{"formula": "polar orthorhombic (Pca21) ZrO2", "case": "clamped to the polar phase's (001) plane at -1% biaxial strain, in its own lowest orientation", "xc": "r²SCAN", "remark": "not checked against measurements", "shortest edge of the pseudocubic cell [Å]": 5.021, "middle edge of the pseudocubic cell [Å]": 5.129, "longest edge of the pseudocubic cell [Å]": 5.233}
{"formula": "Pt(MeCp)Me3 adsorbed on fluorinated monoclinic HfO2(-111), with 18.3 F per nm²", "case": "coverage 0.76 per nm², intact", "xc": "rev-vdW-DF2//r2SCAN+rVV10", "remark": "not checked against measurements; the surface is metastable, as it has a lower form; a bond of the surface opens", "adsorption energy (negative if bound) [eV]": -0.56}
{"formula": "V_GaH_2 near the interface of amorphous SiO2 on amorphous InGaZnO4", "case": "2.6 Å into the amorphous InGaZnO4 from interface 1", "xc": "HSE", "remark": "one site in one model; a metastable level; the glass itself may hold the carrier; includes a wider rearrangement of the stack; this method missed its lab check", "transition level above valence band of amorphous InGaZnO4 (+1/0) [eV]": 2.44, "transition level above valence band of amorphous InGaZnO4 (0/-1) [eV]": 0.19}
{"formula": "Mo(C2H5)Br3 on Mo(110)", "xc": "rev-vdW-DF2", "remark": "this method missed its lab check; some starts fell apart, so it may be short-lived", "formation energy (against Mo(s), HBr(g), CH4(g) and H2(g)) [eV]": -4.44}
{"formula": "otherwise clean GaN(11-20) surface", "case": "reaction CH3* → CH2* + H* (decomposition of an adsorbed fragment; the group's H moves to a surface N atom that is three or more bonds from its site, and its C atom bonds to a surface Ga atom that is two bonds from its site) at two bonded surface atoms (Ga-CH3 and N-H), 1.14 nm² cell", "xc": "transition-state theory on r2SCAN+rVV10", "remark": "this method missed its lab check on barriers; a structure isn't fully relaxed", "log10 of the rate constant of crossing the barrier in s⁻¹ (700 °C)": 1.5, "log10 of the rate constant of crossing the barrier in s⁻¹ (900 °C)": 3.5, "log10 of the rate constant of crossing the barrier in s⁻¹ (1100 °C)": 4.8}
{"formula": "β-Si3N4(10-10) (4.5 NH2/nm², 4.5 NH/nm²)", "case": "surface Si atom (bonded to 4 N; 3.2 Å below the surface's top heavy atom; one of 6 alike)", "xc": "r2SCAN on r2SCAN+rVV10 geometries", "Bader charge of Si (ground state) [e]": 3.08, "Bader charge of Si (with the core hole, counting its charge) [e]": 3.05}
{"formula": "free-standing h-BN monolayer with one hexagonal ring removed and its 6 rim atoms each terminated with one H, plus one Na adatom", "case": "at the transition state for passing through", "xc": "r2SCAN+rVV10", "deformation energy of the sheet [eV]": 1.01}
{"formula": "gas-phase protolysis Ti(N(CH3)2)4 + NH3 → Ti(N(CH3)2)3(NH2) + HN(CH3)2", "xc": "PW6B95-D3(BJ)//ωB97X-D3(BJ)", "remark": "the same calculation in ωB97M-V missed its lab check on activation energies", "activation enthalpy at 298 K (from separated reactants, singlet path) [kJ/mol]": 51.3}
{"formula": "non-crystalline InGaZnO4 formed by cooling at 270 kelvin per picosecond", "case": "In atom (bonded to 5 O; 3.24 Å from the defect) at an O vacancy holding one H (charge +1; as H on metal; the missing O was bonded to 1 In and 2 Ga; nearest metals Ga at 1.8 Å, Ga at 2.0 Å, In at 2.5 Å, In at 3.2 Å and Zn at 3.2 Å)", "xc": "r²SCAN", "remark": "not checked against measurements; a learned potential made the glass; includes a lasting rearrangement of the glass; without the cell's charged background, about 0.2 eV higher per unit of positive charge; with the core hole its sign may differ", "initial-state In 1s binding-energy shift (relative to its element's mean in the defect-free film) [eV]": 0.32, "initial-state In 1s binding-energy shift (relative to the same atom without the defect) [eV]": 0.16}
{"formula": "CH2C(CH)CH2(ads) on RhAl(110) with Al/Rh termination", "xc": "rev-vdW-DF2", "shortest bond from adsorbate C to surface Al [Å]": 1.98, "shortest bond from adsorbate C to surface Rh [Å]": 2.20, "longest C-H bond length within the adsorbate [Å]": 1.10, "longest C-C bond length within the adsorbate [Å]": 1.47}
{"formula": "gas-phase dissociative electron attachment e⁻ + SeMe(NHMe) → SeMe + NHMe⁻", "xc": "CCSD(T)//ωB97X-D3(BJ)", "remark": "not checked against measurements", "thermochemical threshold energy at 0 K [eV]": 1.81}
{"formula": "Hf0.5Zr0.5O2:Sr (Pca2₁, 3.12% cation-site substitution, 1.56% of O sites vacant for charge balance)", "case": "(111) film at -3% biaxial strain, one quasi-random Zr16Hf15SrO63 cell, single domain, axis 1 the long one and 3 along the polarization as counted from fluorite", "xc": "GGA-PBEsol", "remark": "not checked against measurements", "elastic constant C11 [GPa]": 411, "elastic constant C22 [GPa]": 374, "elastic constant C33 [GPa]": 351, "elastic constant C23 [GPa]": 124, "elastic constant C13 [GPa]": 139, "elastic constant C12 [GPa]": 175}
{"formula": "cementite-type Pd3P", "case": "r2SCAN structure, axes c < a < b", "xc": "HSE", "ballistic conductance per area (across the (001) plane) [×10¹⁵ S/m²]": 0.440, "ballistic conductance per area (across the (100) plane) [×10¹⁵ S/m²]": 0.445, "ballistic conductance per area (across the (010) plane) [×10¹⁵ S/m²]": 0.383, "ballistic conductance per area (across the (110) plane) [×10¹⁵ S/m²]": 0.443, "ballistic conductance per area (across the (101) plane) [×10¹⁵ S/m²]": 0.431, "ballistic conductance per area (across the (011) plane) [×10¹⁵ S/m²]": 0.421}
{"formula": "Si(100)-2×1 fully covered by H–Si–Si–OH dimers with the same orientation along the row", "case": "Mo(CO)6 adsorbed, 1.18 nm² cell", "xc": "r2SCAN+rVV10", "shortest distance from the molecule's O to the surface's Si [Å]": 3.04}
{"formula": "LaRh3", "sg": "R-3m", "case": "r2SCAN structure", "xc": "GGA-PBEsol", "product ρλ of resistivity and mean free path (constant mean free path, along a) [×10⁻¹⁶ Ω m²]": 11.4, "product ρλ of resistivity and mean free path (constant mean free path, along c) [×10⁻¹⁶ Ω m²]": 14.1, "product ρλ of resistivity and mean free path (constant mean free path, from the conductivity's mean over directions) [×10⁻¹⁶ Ω m²]": 12.2}
{"formula": "adsorbate-free CoSi2(111) cut to expose an intact Si-Co-Si sandwich layer", "case": "surface Si atom (bonded to 3 Co and 2 Si, and to F of the adsorbate; 0.1 Å below the adsorbate-free surface's top heavy atom) beside reacted MoF6 (split into F4Mo (on Co and Si) and 2 × F (on Si)), coverage 0.91 per nm²", "xc": "r2SCAN+rVV10", "remark": "other products may be lower", "shortest bond length Si-Co [Å]": 2.34, "longest bond length Si-Co [Å]": 2.37, "bond length Si-Si [Å]": 2.50, "bond length Si-F (to the adsorbate) [Å]": 1.60}
{"formula": "Hf0.5Zr0.5O2:Ga (Pca2₁, 6.25% cation-site substitution, 1.56% of O sites vacant for charge balance)", "case": "(001) film at -3% biaxial strain, one quasi-random Hf15Zr15Ga2O63 cell, uniform polarization reversal with the polar and spacer layers swapping roles", "xc": "r2SCAN+rVV10", "remark": "this method missed its lab check; real films switch at far lower fields", "intrinsic coercive field from the path's steepest slope (forward) [MV/cm]": 9.7, "intrinsic coercive field from the path's steepest slope (backward) [MV/cm]": 7.8}
{"formula": "Si0.5Ge0.5(100)(2×1) at 1 ML H coverage (one H on each dimer atom)", "case": "reaction Mo(CO)6 → Mo(CO)5* + CO, 1.22 nm² cell", "xc": "HSE06-D3(BJ)//r2SCAN+rVV10", "remark": "not checked against measurements; one random arrangement of the alloy", "reaction energy (from the separated reactants to the adsorbed products) [eV]": 0.04, "reaction energy (from the separated reactants to the separated products) [eV]": 0.28, "desorption energy of the gaseous product [eV]": 0.24}
{"formula": "the gas-phase dissociative ionization e⁻ + RuH2(CO)2 → RuH(CO)2⁺ + H + 2 e⁻", "xc": "B2GP-PLYP-D3(BJ)//ωB97X-D3(BJ)", "remark": "not checked against measurements", "thermochemical threshold energy at 0 K [eV]": 10.35}
{"formula": "α-cristobalite SiO2(101) with 4.9 F per nm²", "case": "Cl atom (bonded to Zr; one of 4 alike) of intact adsorbed ZrCl4, coverage 0.61 per nm²", "xc": "HSE06 ΔSCF on r2SCAN+rVV10 geometries", "remark": "its lab check passed, but had no case like this", "core-level Cl 2p3/2 binding energy (from the vacuum level of the adsorbate-free surface, calibrated to one measured line) [eV]": 205.24}
{"formula": "pristine (111) facet of Pt", "case": "ordered monolayer of the thiol C12H10S (R-SH → RS* + ½ H2, R = biphenyl-4-yl), 5 molecules per nm², 2 per cell", "xc": "rev-vdW-DF2", "remark": "this kind of calculation missed its lab check; such changes were mostly too negative", "change in work function on coating [eV]": -2.60}
{"formula": "P-doped amorphous SiO2 (PSG) with eight Si atoms for every P atom (simulation cell Si32P4O74)", "case": "reaction P=O + HF → P(F)-OH of one molecule with one P=O bond, lowest found in a search over such bonds", "xc": "PBE0-D3(BJ) on r2SCAN+rVV10 geometries", "remark": "barely checked against measurements; the glass is a bond-switching model; probably about 0.2 eV too low, to judge by coupled cluster on molecules", "transition-state energy (relative to the free gas and the empty glass) [eV]": 0.17}
{"formula": "extra Al atom in fluorosilicate glass (SiOF) with 7% F", "case": "charge 0, mean over cells' lowest sites", "xc": "r2SCAN+rVV10 on r2SCAN geometries", "remark": "not checked against measurements; the glass is a bond-switching model", "solution energy (against bulk Al) [eV]": 1.95, "solution energy (against a free Al atom) [eV]": -1.79}
{"formula": "the gas-phase reaction SiBr4 → SiBr3 + Br", "xc": "optB88-vdW//PBE0-D3(BJ)", "reaction enthalpy at 298 K [kJ/mol]": 341.3}